Calculated properties

one adsorbed Ru atom on a (110)-oriented Cu substrate compressed by 1.5% along both in-plane directions; r2SCAN+rVV10 (remark: not checked against measurements); Ed (hopping, easiest direction) 0.342 eV; ΔE_hop, second easiest direction 1.913 eV